Calculated properties

adsorbed Mo(HBr)(NH$_2$)Br$_3$ on β-phase Mo$_2$N(001) with a mixed Mo–N termination / optB88-vdW//rev-vdW-DF2 (remark: the same calculation in rev-vdW-DF2 missed its lab check; some starts fell apart, so it may be short-lived) / formation energy (against Mo(s), HBr(g), NH3(g) and H2(g)): -6.92 eV
ruthenium monoaluminide (Pm$\bar{3}$m, #221), neutral point defect $\mathrm{V_{Al}}$ / RPBE on r2SCAN geometries (remark: not checked against measurements; the vacancy wasn't relaxed in its final electronic state; the vacancy reconstructs) / formation energy (against bulk Al): 3.54 eV